DFT results

Crystal; Space group; System; Functional; Remark; A_iso(¹⁷⁷Hf) [MHz]; ¹⁷⁷Hf anisotropic hyperfine parameter b (A∥ = a + 2b) [MHz]
monoclinic HfO2; P21/c; F on O's site next to In on Hf's site, charge -1, spin 1/2, on the O site with 3 Hf at a mean 2.08 Å, about C1 symmetry, nucleus: Hf with 7 O at 2.06 to 2.24 Å, 4.01 Å from the atom with the most spin; DD-PBE0 on HSE06 geometries; "this charge is never the stable one; the isotropic part lacks core polarization"; 8.32; 0.74